Formula	System	Theory	Remark	C_Q (e²qQ/h) of ¹⁷O [MHz]
low-density amorphous InGaZnO₄ (4.75 g/cm³)	O atom (bonded to 2 Ga and 1 Zn; 3.60 Å from the defect) at interstitial H (charge -1; as a hydroxyl; nearest metals Ga at 2.4 Å, Zn at 2.6 Å, In at 2.8 Å, Zn at 3.3 Å and Zn at 3.4 Å)	HSE06 on r2SCAN geometries	such values missed their lab check; a learned potential made the glass; metals trap two of the electrons, and in HSE06 such forms are almost never as stable as charge +1; includes a lasting rearrangement of the glass; the sign means little, as η is near 1	4.65